Calculated properties

Task: estimate the transition-state theory on optB88-vdW//r²SCAN+rVV10 result for the reaction MoO2Cl2 → MoOCl2* + O* at a full inhibitor layer of acetylacetone (enol) (bound by Hacac → C5H7O2* + ½ H2; 2.5 per nm²) on pristine Ru(0001) (1.57 nm² slab cell, gas phase at 10 Pa) (remark: not checked against measurements; the inhibitors move aside, over an unknown barrier; the product can fall back, so it assumes a further step that takes 1 s; with estimated vibrations).
Answer: log10 of the site-normalised net rate (s⁻¹) at 250 °C, parallel reactions not considered -5.6, log10 of the site-normalised net rate (s⁻¹) at 400 °C, parallel reactions not considered -7.4 and log10 of the site-normalised net rate (s⁻¹) at 550 °C, parallel reactions not considered -8.4

Q: What does transition-state theory on r²SCAN+rVV10 give for the reaction [C5H7O2]* + Ta(NMe2)5 → NMe2* + [C5H7O2]Ta(NMe2)4* (Ta(NMe2)5 = pentakis(dimethylamido)tantalum) at a full inhibitor layer of acetylacetone (enol) (bound by Hacac → C5H7O2* + ½ H2; 2.7 per nm²), less one molecule per cell, on pristine W(110) (1.48 nm² slab cell, gas phase at 10 Pa) (remark: not checked against measurements; from a constrained structure, not a true saddle; the final products' energy is unknown; with estimated vibrations)?
A: The log10 of the site-normalised net rate (s⁻¹) at 150 °C, parallel reactions not considered is -32.2, the log10 of the site-normalised net rate (s⁻¹) at 250 °C, parallel reactions not considered is -27.3 and the log10 of the site-normalised net rate (s⁻¹) at 350 °C, parallel reactions not considered is -23.9.